DFT results

At the harmonic transition-state theory on rev-vdW-DF2 level, bond scission in Mo(C6H6)2* to give Mo(C6H6)* and C6H6* on Mo(321) with a pre-existing NH adlayer of density 10.8 nm⁻² (1.67 nm² cell) (remark: this method missed its lab check on clean surfaces' barriers; a lower path may have been missed; may be too fast, as any rise to the separated fragments isn't counted) shows a log₁₀ of the reaction probability per gas-surface collision at 300 °C, without blocking by the layer of -9.1. According to harmonic transition-state theory on optB88-vdW//rev-vdW-DF2, the reaction Ir(EtCp)(cod)* → Ir(cod)* + (EtCp)* on Ir(211) precovered with 7.7 CO per nm² (1.82 nm² cell, cod: 1,5-cyclooctadiene) (remark: the same calculation in rev-vdW-DF2 missed its lab check on clean surfaces' barriers; any barrier to entering the layer is left out; DFT didn't follow the whole path; may be too fast, as any rise to the separated fragments isn't counted) has a log₁₀ of the reaction probability per gas-surface collision at 300 °C, without blocking by the layer of 0.0. At the harmonic transition-state theory on optB88-vdW//rev-vdW-DF2 level, the reaction HCOOH* → HCOO* + H* on Rh(211) precovered with 1.7 hfac per nm² (1.78 nm² cell, hfac: hexafluoroacetylacetonate) (remark: the same calculation in rev-vdW-DF2 missed its lab check on clean surfaces' barriers; the layer has a lower arrangement that the search missed; the search may have missed a lower arrangement of the layer; any barrier to entering the layer is left out) shows a log₁₀ of the reaction probability per gas-surface collision at 300 °C, without blocking by the layer of 0.0. According to harmonic transition-state theory on rev-vdW-DF2, the elementary step HCOOH* → HCOO* + H* on the Ru(10-15) surface precovered by 1.2 chd nm⁻² (1.69 nm² cell, chd: 1,3-cyclohexadiene) (remark: this method missed its lab check on clean surfaces' barriers; any barrier to entering the layer is left out) has a log₁₀ of the reaction probability per gas-surface collision at 300 °C, without blocking by the layer of 0.0. At the harmonic transition-state theory on rev-vdW-DF2 level, the reaction SiH3N(CH3)2* → SiH2N(CH3)2* + H* on Si-terminated C54-TiSi2(111) precovered with 4.4 CH3CH(CH3)O per nm² (1.36 nm² cell) (remark: this method missed its lab check on clean surfaces' barriers; the layer has a lower arrangement that the search missed; the surface itself rearranges; counts from the reactant's rearranged layer; the top may be too high, as its layer is in a higher form than the reactant's; the search may have missed a lower arrangement of the layer; may be too fast, as any rise to the separated fragments isn't counted) shows a log₁₀ of the reaction probability per gas-surface collision at 300 °C, without blocking by the layer of -17.4.